Computed values

tetragonal ordered ZrAl₀.₅In₀.₅ (I4/mmm, tetragonal), at the lattice parameters of Zr₂ZnIn; DFT-PBEsol; ab-plane electron-phonon resistivity at 300 K 15.30 μΩ cm; phonon-limited electrical resistivity ρc at 300 K 42.84 μΩ cm; λ 0.372; average distance an electron travels between collisions at 300 K 6.920 nm
tetragonal Ru₂MoZr₃ (P4/mmm, tetragonal); DFT-PBEsol; atomic volume 17 Å³ per atom
cubic Hf₄CB₃ (Pm3̄m, cubic); DFT-PBEsol; B0 194 GPa
hexagonal LaFBr₂ (P6₃/mmc, hexagonal), [112̄0] axis strained uniaxially by -1.5%; HSE06+D3; lattice parameter a 4.212 Å; c-axis lattice parameter 14.36 Å; mass density 4.837 g/cm^3; mean distance to the closest neighbouring atom 2.754 Å; smallest first-neighbour distance of fluorine 2.407 Å; longest F bond length in the first coordination shell 2.441 Å
orthorhombic Ir₃Ru (Pmmm, orthorhombic); DFT (r2SCAN) (remark: doubtful); average band velocity magnitude at EF 5.653 10⁵ m/s
orthorhombic Na₂RbP (Pmmn, orthorhombic), at the lattice parameters of CsNa₂P; r2SCAN0; computed bandgap 1.5 eV
Pt2NiZn (Cmmm); DFT-PBEsol; electrical resistivity at 300 K 9 μΩ cm
Na2H6GeO6 (R-3); DFT-PBEsol; C44 28.29 GPa
Cs2NbF4 (I4/mmm); hybrid DFT (HSE06) (remark: doubtful: this method may have relaxed the cell to another structure than the given one); atomic volume 21 Å³ per atom
monoclinic AgSr₄As (P2/m, monoclinic); r2SCAN+D3(BJ) (remark: without LO-TO splitting); highest-frequency Γ mode without LO–TO splitting 153 1/cm
trigonal PtSnZrS₆ (P3m1, trigonal); optB88-vdW; average electron effective mass 0.54 m₀
tetragonal SnSr₂O₃F₂ (P4/nmm, tetragonal); HISS; computed bandgap 4.5 eV